At the PBEsol level, the band of the bend of OH bonded to Si (mixed with the Si-O stretch of OH bonded to Si; motion of the slab's own bonds; the lower in wavenumber of 2 such; one mode per cell) at the reacting site before the step O-SiMe3* + SiCl4 → O-SiCl3* + SiMe3Cl (earlier: SiMe3(NMe2) binds at O-H and loses NMe2 as HNMe2) on α-cristobalite SiO2(101) with 4.9 single silanols per nm² (1.6 nm² cell) (remark: not checked against measurements; rough, from few k-points) shows an infrared band strength per cell, summed over the two in-plane axes of 44 km/mol. According to rev-vdW-DF2, the band of the umbrella of CH3 bonded to N (one mode per cell) at the reacting site after the step Si-H* + Hf(NEtMe)4 → Si-NEtMe* + HfH(NEtMe)3 on Si(100)-(2×1):H with one H bonded to each Si of every dimer (A_cell = 1.2 nm²) (remark: not checked against measurements; the product may have lower forms) has an out-of-plane IR intensity per cell of 0.5 km/mol. At the rev-vdW-DF2 level, the band of the Ga-O stretch of OH bonded to Ga (the lower in wavenumber of 2 such; one mode per cell) at the reacting site before the step O-H* + O-AlCl2* → (O)2AlCl* + HCl (earlier: AlCl3 monomer binds at O-H and loses Cl as HCl) on amorphous InGaZnO4 with 6.9 OH per nm² (1.2 nm² cell) (remark: not checked against measurements; one small patch, and a learned potential made the glass; other bonds also changed, which the equation doesn't show) shows an out-of-plane IR intensity per cell of 4.3 km/mol.